Calculated properties

HSE06 predicts that Li on Al's site next to interstitial H in wurtzite AlN in P63mc (charge 0, spin 1/2, about Cs symmetry, nucleus: Al with 4 N at 1.87 to 1.93 Å and 1 Li at 2.62 Å, 1.93 Å from the atom with the most spin) (remark: the isotropic part lacks core polarization) has an isotropic ²⁷Al hyperfine coupling a of -23.2 MHz and an axial ²⁷Al hyperfine coupling b (A∥ = a + 2b) of 1.61 MHz.